{"formula": "monoclinic HfO2", "case": "(V_O–Sn_Hf) defect complex, 3-fold Hf-coordinated O site, mean distance 2.08 Å, total magnetic moment 1 μB for q = +1 and 0 μB for q = 0", "xc": "HISS", "remark": "one charge is never the lowest (negative U)", "mass-weighted displacement ΔQ between the charge states (+1/0) [amu^½ Å]": 4.68, "largest displacement of an atom between the charge states (+1/0) [Å]": 0.37}